First-principles data

Calculations on an In atom (neighbours O at 2.11, 2.12, 2.14, 2.19, 2.23 and 2.52 Å; nearest metal Zn at 3.21 Å; 2.56 Å from the defect) at interstitial H (charge 0; as H on metal; nearest metals Zn at 1.8 Å, Zn at 2.1 Å, In at 2.6 Å, Zn at 2.8 Å and In at 3.1 Å) in amorphous InGaZnO4 (cooled at 3 K/ps) with LAK on r2SCAN geometries (remark: a learned potential made the glass; the structure isn't a minimum in HSE06; the isotropic part lacks core polarization; this form is never the stable one in HSE06) yield a ¹¹⁵In isotropic hyperfine coupling constant of -74.0 MHz, a weakest principal hyperfine coupling to the indium-115 nucleus of -71.9 MHz, a ¹¹⁵In hyperfine coupling tensor principal component (intermediate in magnitude) of -73.9 MHz and a ¹¹⁵In A-tensor principal value (largest by absolute value) of -76.3 MHz.